First-principles data

[r2SCAN] alpha-quartz SiO2, Zr(Si)–V(O) center, charge +2, atom: O with 1 Si at 1.62 Å and 1 Zr at 1.94 Å, 1.9 Å from the defect: QTAIM atomic charge of O in the ground state = -1.38 e, defect-induced change in the Bader charge on oxygen = 0.24 e
[r2SCAN on r2SCAN+rVV10 geometries] bare amorphous InGaZnO4 substrate, surface O atom (bonded to Ga, Zn and In, and to Sn of the adsorbate; 1.7 Å below the adsorbate-free surface's top heavy atom) beside intact adsorbed Sn(NMe2)4, adsorbed at an areal density of 0.86/nm² (remark: one small patch, and a learned potential made the glass): Q_Bader of O (ground state) = -1.29 e, Bader charge on core-ionised O, counting the hole's positive charge = -0.83 e